Simulation summary

Calculations on the reaction Ru(dmbd)(CO)3 → C9H9O3Ru* + H* (dissociative adsorption; dmbd = 2,3-dimethylbutadiene) on Pt(111), with a quarter layer of O in fcc hollows (2×2) (lateral cell area of 1.07 nm²) with r²SCAN+rVV10 (remark: its electronic state is in doubt) yield a Bader partial charge of the reacting platinum atom at the transition state of -0.06 e, a Bader partial charge of the reacting carbon atom at the transition state of -0.07 e and a Bader partial charge of the reacting hydrogen atom at the transition state of 0.03 e.